First-principles data

Compound; Space group; System; Theory; Remark; Result
Ga2SnS3; P3m1; -; r2SCAN+rVV10 with independent particles and HSE06's gap, where absorption reaches 1 per μm; by direct transitions alone, 0.76 eV above the indirect gap; E(α = 1 μm⁻¹) 2.71 eV
MoFeO3; R32, #155; -; r2SCAN+U with independent particles and r2SCAN+U's gap, where absorption reaches 1 per μm; by direct transitions alone, 0.07 eV above the indirect gap; E(α = 1 μm⁻¹) 1.52 eV
FeCoAg2O4; R-3m, #166; gap: own, wavelength: 193, thickness: 500; r2SCAN+U with independent particles and r2SCAN+U's gap, where absorption reaches 1 per μm; by direct transitions alone, 0.25 eV above the indirect gap; E(α = 1 μm⁻¹) 1.92 eV
beta-MgMoO4; C2/m; -; r2SCAN with independent particles and HSE06's gap, where absorption reaches 1 per μm; by direct transitions alone, 0.16 eV above the indirect gap; E(α = 1 μm⁻¹) 5.36 eV
SrSb2Te6Se4; C2221, #20; gap: HSE06, wavelength: 589, thickness: 50; r2SCAN with independent particles and HSE06's gap, where absorption reaches 1 per μm; by direct transitions alone, 0.20 eV above the indirect gap; E(α = 1 μm⁻¹) 1.26 eV
ZnGe4Se5; R3m, #160; -; r2SCAN with independent particles and HSE06's gap, where absorption reaches 1 per μm; by direct transitions alone, 0.44 eV above the indirect gap; E(α = 1 μm⁻¹) 1.40 eV
NdAsSe; Imm2, #44; gap: HSE06, wavelength: 589, thickness: 500; r2SCAN+rVV10 with independent particles and HSE06's gap, where absorption reaches 1 per μm; -; E(α = 1 μm⁻¹) 0.43 eV
Zr3YKCs8As8; C2, #5; -; an independent-particle absorption spectrum (r2SCAN, shifted to HSE06's gap); -; "E(α = 1 μm⁻¹) 1.54 eV; independent-particle birefringence Δn in the long-wavelength limit 0.472; spread in the absorption edge across light polarizations 0.50 eV; static refractive index in the independent-particle approximation 2.48; IPA optical dielectric constant 6.14; photovoltaic efficiency limit for an absorber thickness of 100 nm 23.1 %"
Al4Au3Mg4LiO12; C2/m, #12; -; r2SCAN with independent particles and HSE06's gap, where absorption reaches 1 per μm; by direct transitions alone, 0.85 eV above the indirect gap; E(α = 1 μm⁻¹) 3.09 eV
CuHoO3; Pnma, #62; -; r2SCAN+U with independent particles and r2SCAN+U's gap, where absorption reaches 1 per μm; by direct transitions alone, 0.12 eV above the indirect gap; E(α = 1 μm⁻¹) 1.22 eV
Mo6ZrS8; P-1, #2; -; an independent-particle absorption spectrum (r2SCAN, shifted to HSE06's gap); by direct transitions alone, 0.17 eV above the indirect gap; E(α = 1 μm⁻¹) 1.09 eV
GaNaSb4; F222, #22; -; r2SCAN+rVV10 with independent particles and G0W0's gap, where absorption reaches 1 per μm; by direct transitions alone, 0.30 eV above the indirect gap; E(α = 1 μm⁻¹) 1.34 eV